crystal; symmetry; system; theory; result
ordered Mn5Ge1.5Si1.5; P-62m, No. 189; neutral nitrogen in an interstitial position, 32-atom host supercell; r²SCAN; maximum displacement of a host atom from its unrelaxed position 0.080 angstrom
Mo2O8W; P-3m1, No. 164; nanosheet, 2L; r2SCAN+rVV10; "average nearest-neighbor distance ⟨dNN⟩ 1.788 angstrom; vertical height h between the lowest and highest atoms 13.02 angstrom; mean interlayer distance 6.050 angstrom"